Task: estimate the r2SCAN meta-GGA result for Sr2Au6Ga3 (R-3c).
Answer: ε2^inter(3 eV) 9.3 and ε2^inter(5 eV) 5.1

Task: estimate the r2SCAN meta-GGA result for Y3Zn2 (P4/mmm).
Answer: ε2^inter(0.5 eV) 57, ε2^inter(0.75 eV) 29, ε2^inter(1 eV) 23, ε2^inter(1.25 eV) 21, ε2^inter(1.5 eV) 19 and ε2^inter(2 eV) 15

Q: What does r2SCAN meta-GGA give for Ca5Ga2Sn5 (C2/m)?
A: The ε2^inter(0.5 eV) is 53, the ε2^inter(0.75 eV) is 35, the ε2^inter(1 eV) is 25, the ε2^inter(1.25 eV) is 22, the ε2^inter(1.5 eV) is 23 and the ε2^inter(2 eV) is 19.

Task: estimate the r2SCAN meta-GGA result for Ba2CuGeSi2 (Fmmm).
Answer: ε2^inter(0.5 eV) 10, ε2^inter(0.75 eV) 17, ε2^inter(1 eV) 17, ε2^inter(1.25 eV) 13, ε2^inter(1.5 eV) 13 and ε2^inter(2 eV) 13